{"compound": "Ca2CoO6P", "space_group": "Fm-3m", "method": "r2SCAN", "remark": "doubtful: the run may have ended in a false, metastable or unconverged electronic or spin state", "computed band gap [eV]": 0.00}
{"compound": "C2P2O6Te2", "space_group": "C2/c", "system": "at 6 GPa", "method": "rVV10", "electronic density of states near the Fermi level (within about 0.4 eV) [states/eV per atom]": 0.168}
{"compound": "C2H12N12O4", "space_group": "C2/c", "system": "at a pressure of 2 GPa", "method": "r²SCAN+D3(BJ)", "remark": "doubtful: two programs disagree under rVV10", "CBM effective mass [m0]": 7.25}
{"compound": "Au4Ge", "space_group": "P4/nbm", "method": "PBEsol", "formation energy [eV per atom]": 0.06}